Al13Hf3Mg2Sc2 (P4mm) by DFT (r2SCAN) -> theoretical density 4.88 g/cm3, cohesive energy per atom 4.26 eV/atom, total DOS at the Fermi energy 0.345 per eV per atom
Fe2Si2Th (I4/mmm), ISPIN = 1 by DFT (PBE) -> theoretical bandgap 0.00 eV
CaPd3 (P-4m2) by DFT (r2SCAN) -> magnetic moment 0.00 μB per atom
IrNaS2 (R-3m) by r2SCAN+rVV10 -> theoretical density 6.63 g/cm3, formation energy ΔEcp relative to the most competing phases 14 meV/atom, cohesive energy per atom 4.56 eV/atom
Ga2TeSe (P-3m1) by vdW-DF-cx -> magnetic moment 0.00 μB per atom
As4Bi3O16Y (P1) by DD-r2SCANH with spin-orbit coupling -> Eg^dir − Eg (DD-r2SCANH) 0.12 eV
Be2Cu2Rh (P2/m) by DFT (r2SCAN) -> theoretical density 7.90 g/cm3, formation energy ΔEcp relative to the most competing phases 50 meV/atom, cohesive energy per atom 4.48 eV/atom, total DOS at the Fermi energy 0.23 per eV per atom
BrF15Li4O8Re4 (Pm) by r2SCAN+rVV10 -> volume per atom 13.3 Å³/atom